{"formula": "α-quartz SiO2(10-10) with 7.6 vicinal silanols per nm², after replacing 5.3 OH per nm² by Cl", "case": "reaction OH(surface) + HCl(g) → Cl(surface) + H2O(g), 1.31 nm² cell", "xc": "rev-vdW-DF2//r2SCAN+rVV10", "remark": "not checked against measurements", "mean energy of reaction for building up this coverage from zero [eV]": 0.42, "mean energy change of the reaction on going from 2.3 nm⁻² to this coverage [eV]": 0.38}
{"formula": "initially unpassivated silver (111) surface with bromine adsorbed to an areal density of 1.2 atoms/nm²", "case": "reaction HBr(g) → Br(surface) + 1/2 H2(g), simulation cell with a 0.86 nm² cross-section parallel to the surface", "xc": "r2SCAN+rVV10", "remark": "this method missed its lab check", "mean energy of reaction for building up this coverage from zero [eV]": -1.44}
{"formula": "initially bare tetragonal SrTiO3(001), SrO-ended, after replacing 14.9 O per nm² by S", "case": "reaction O(surface) + H2S(g) → S(surface) + H2O(g), simulation cell with a 1.21 nm² cross-section parallel to the surface", "xc": "(RPA+rSE)@PBEsol//r2SCAN+rVV10", "remark": "not checked against measurements; a rebuilt layer, which a real surface needn't reach; rSE may overbind here; the slab may be too thin", "mean energy of reaction for building up this coverage from zero [eV]": 0.53}
{"formula": "initially bare GaN(10-10) surface at HBr coverage of 4.1 nm⁻²", "case": "reaction HBr(g) → HBr(surface, split or whole), simulation cell with a 0.99 nm² cross-section parallel to the surface", "xc": "rev-vdW-DF2//r2SCAN+rVV10", "remark": "not checked against measurements", "mean energy of reaction for building up this coverage from zero [eV]": -3.10, "mean energy change of the reaction on going from 3.0 nm⁻² to this coverage [eV]": -3.18}
{"formula": "initially bare rutile TiO2(110), after replacing 2.6 O per nm² by S", "case": "reaction O(surface) + H2S(g) → S(surface) + H2O(g), simulation cell with a 1.15 nm² cross-section parallel to the surface", "xc": "rev-vdW-DF2//r2SCAN+rVV10", "remark": "not checked against measurements; sensitive to the slab's thickness", "mean energy of reaction for building up this coverage from zero [eV]": 0.61, "mean energy change of the reaction on going from 1.7 nm⁻² to this coverage [eV]": 0.49}
{"formula": "initially unpassivated palladium (111) surface with chlorine adsorbed to an areal density of 7.6 atoms/nm²", "case": "reaction HCl(g) → Cl(surface) + 1/2 H2(g), simulation cell with a 0.79 nm² cross-section parallel to the surface", "xc": "rev-vdW-DF2//r2SCAN+rVV10", "remark": "r2SCAN+rVV10 missed its lab check; its electronic state is in doubt; r2SCAN+rVV10's magnetism here may be an artefact", "mean energy of reaction for building up this coverage from zero [eV]": -0.60}
{"formula": "Si(110), with one H on each top Si atom, after adsorbing 4.8 HCl per nm²", "case": "reaction HCl(g) → HCl(surface, split or whole), 1.25 nm² cell", "xc": "rev-vdW-DF2//r2SCAN+rVV10", "remark": "r2SCAN+rVV10 missed its lab check on metals; a rebuilt layer, which a real surface needn't reach", "mean energy change of the reaction on going from 3.2 nm⁻² to this coverage [eV]": -0.71}
{"formula": "hydroxylated m-ZrO2(001) (7.5 bridging OH nm⁻²) after exchange of 3.7 OH nm⁻² for Cl", "case": "reaction OH(surface) + HCl(g) → Cl(surface) + H2O(g), simulation cell with a 1.07 nm² cross-section parallel to the surface", "xc": "RPBE//r2SCAN+rVV10", "remark": "not checked against measurements", "mean energy of reaction for building up this coverage from zero [eV]": -0.06, "mean energy change of the reaction on going from 1.9 nm⁻² to this coverage [eV]": -0.17}